DFT results

Q: What does r2SCAN give for Mg3IrO6 in P-31c?
A: The density is 5.85 g/cm³, the energy above competing phases is 102 meV/atom and the cohesive energy is 4.92 eV/atom.

Task: estimate the r2SCANh result for Rb2Ba5MgFe4W2O19 in P63mc.
Answer: density 6.11 g/cm³ and energy above competing phases 32 meV/atom

Task: estimate the r2SCAN result for Li8V5S14 in P21/m.
Answer: density 2.86 g/cm³, energy above competing phases 52 meV/atom and cohesive energy 4.08 eV/atom

Task: estimate the r2SCAN result for LiMgIrH6 in P-31c.
Answer: density 3.64 g/cm³, energy above competing phases 100 meV/atom and cohesive energy 3.09 eV/atom

Task: estimate the r2SCAN result for Ba4MnFeWSbO12 in P42mc.
Answer: density 6.97 g/cm³, energy above competing phases 51 meV/atom and cohesive energy 5.56 eV/atom

Q: What does r2SCAN give for Sc2AlN3 in P3m1 (spin-unpolarized)?
A: The density is 3.95 g/cm³, the cohesive energy is 6.25 eV/atom and the states at Fermi level is 0.134 per eV per atom.

Q: What does r2SCAN+U give for Ti2Si2O7 in Fdd2?
A: The density is 3.63 g/cm³ and the energy above competing phases is 44 meV/atom.

Q: What does r2SCAN give for Ca2LuY2Co5C5 in P42/mmc?
A: The density is 5.64 g/cm³, the energy above competing phases is 97 meV/atom, the cohesive energy is 5.42 eV/atom and the states at Fermi level is 0.55 per eV per atom.